DFT results

optB88-vdW//rev-vdW-DF2 predicts that the bond-breaking step MoO2Cl2* → MoO2Cl* + chlorine adatom on molybdenum (110) with a preadsorbed C2H5 density of 3.6 nm⁻² (lateral cell area: 1.12 nm²) (remark: the same calculation in rev-vdW-DF2 missed its lab check on clean surfaces' barriers; no saddle, and the path may rise further) has an E_max(proposed path) − E(gas-phase reactant) of -4.46 eV.